DFT results

Q: What does r2SCAN + T-matrix and Boltzmann transport give for a Na substitutional on Si (Na_Si) in 4H-SiC (polytype 4H, quasicubic silicon site, charge-neutral with 3 unpaired electrons, 1×10^20 defects per cm³, RTA solution at 300 K) (remark: this method missed its lab check; leaves out scattering by the defect's spin or reorientation; the change in the bonds probably reaches beyond the atoms calculated)?
A: The vibrational frequency below which modes carry 50% of the phonon heat flux is 2.6 THz and the phonon mean free path ℓ at which the normalised accumulated κ is 50% is 1500 nm.

Q: What does r2SCAN + T-matrix and Boltzmann transport give for Nb at a substitutional site (Nb_C) in cubic diamond (C) (1E20 defects/cm3 of charge +1, Nb relaxes away from the ideal site, no phonon scattering by carriers, single-mode RTA, 300 K) (remark: this method missed its lab check on dopants that give free carriers)?
A: The vibrational frequency below which modes carry 50% of the phonon heat flux is 5.4 THz and the phonon mean free path ℓ at which the normalised accumulated κ is 50% is 340 nm.

Task: estimate the PBEsol (partly with r2SCAN force constants) + T-matrix and Boltzmann transport result for an I substitutional on P (I_P) in zinc-blende InP (F-43m) (q = +2, defect density 1×10²⁰ cm⁻³, RTA at 300 K, without phonon-carrier scattering) (remark: the same calculation in r2SCAN missed its lab check on dopants that give free carriers; the defect's scattering is probably a little low).
Answer: vibrational frequency below which modes carry 50% of the phonon heat flux 0.85 THz and phonon mean free path ℓ at which the normalised accumulated κ is 50% 560 nm

Q: What does r2SCAN + T-matrix and Boltzmann transport give for interstitial Zn in zinc-blende GaAs (F-43m) (charge +2, no free-carrier scattering, 1e20 defects/cm³, 300 K, relaxation-time approximation) (remark: this method missed its lab check on dopants that give free carriers; the defect's scattering is probably a little low)?
A: The vibrational frequency below which modes carry 50% of the phonon heat flux is 1.4 THz and the phonon mean free path ℓ at which the normalised accumulated κ is 50% is 220 nm.